First-principles data

With PET-OMAD-S (machine-learned potential), we obtain for CaAg5Mg in I-4m2, #119 a bulk modulus B of 73 GPa.
With DFT-PBEsol, we obtain for ordered Cu5Sn0.5Ge0.5 in C2/m, #12 a bulk modulus B of 148 GPa.
Calculations on SrLuZn2Si2 in P-3m1, #164 with MACE-MPA-0 (machine-learned potential) yield a bulk modulus B of 65 GPa.
With MACE-MPA-0 (machine-learned potential), we obtain for Cu2ZnSnS2TeSe in Cm a bulk modulus B of 54 GPa.